Simulation summary

Cu (Fm-3m), cleavage through a sheet of W on Cu sites in the (111) plane, 4.52 W per nm² or 1 per 4 primitive cells of the plane, neutral cell, cut between atomic planes 2.06 Å apart by RPBE on rescaled r2SCAN geometries (remark: not checked against measurements) => change in rigid work of separation per W atom relative to the pure crystal 0.53 eV, ideal cleavage strength (rigid separation, estimated at the opening where the r2SCAN stress peaks) 20.3 GPa, relative change in peak traction compared with the pure crystal, estimated at the r2SCAN peak opening 17.1 %